DFT results

compound; case; functional; remark; IR band intensity per simulation cell (electric field along the surface normal) [km/mol]
H-passivated Si(100)-2×1 surface made up of H–Si–Si–H dimers; "band of the bend of BH bonded to B and Si (mixed with the torsion of BH2 bonded to B; wag of BH2 bonded to B; the lower in wavenumber of 2 such; one mode per cell) at the reacting site after the step Si-H* + B2H6 → Si-B2H5* + H2, cell covering 1.2 square nanometres"; rev-vdW-DF2; "not checked against measurements; the product may have lower forms"; 0.0